Simulation summary

## Ca5Au6In (Immm)
r2SCAN results
formation energy: -0.76 eV per atom

## trigonal Sr5Ru4O15 (P-3c1, No. 165)
r2SCAN results
mean Bader charge (Sr): 1.65 e
mean Bader charge (Ru): 2.08 e
mean Bader charge (O): -1.10 e